Simulation summary

crystal	symmetry	functional	remark	hole effective mass (harmonic mean over directions) [m₀]
cubic ordered Cs<sub>0.75</sub>Rb<sub>0.25</sub>Au	No. 221	mBJ	-	0.736
ScNaSSe	R3m	DFT-PBEsol	doubtful	0.425
In2GaN3	P-3m1	DFT (LDA)	-	0.585
rhombohedral ordered Cd<sub>0.2</sub>Zn<sub>0.8</sub>Se<sub>0.4</sub>Te<sub>0.6</sub>	No. 160	DFT-r2SCAN	-	0.302